crystal, space group, theory, result
tetragonal Ca₉Sb₂As₄O₂, I4/m, r2SCAN+rVV10, strain at the best match to Si(001) that keeps its symmetry 0.0 %; smallest cell that fits Si(001) within 2% 59 Å²; strain at the best simple match to Si(001) 0.0 %
tetragonal aluminum fluoride oxide, I4/mmm, DFT (r2SCAN), strain at the best match to Si(001) that keeps its symmetry 5.1 %; smallest cell that fits Si(001) within 2% 133 Å²; strain at the best simple match to Si(001) that keeps its symmetry 5.1 %; strain at the best simple match to Si(001) 5.1 %
tetragonal barium aluminum oxide, I4̄, DFT (r2SCAN), strain at the best match to Si(001) that keeps its symmetry 0.5 %; smallest cell that fits Si(001) within 2% 30 Å²; strain at the best simple match to Si(001) that keeps its symmetry 0.5 %; strain at the best simple match to Si(001) 0.5 %
anti-Ruddlesden-Popper Ba₄Sb₂O, -, r2SCAN+rVV10, strain at the best match to Si(001) that keeps its symmetry 3.6 %; smallest cell that fits Si(001) within 2% 133 Å²; strain at the best simple match to Si(001) 3.6 %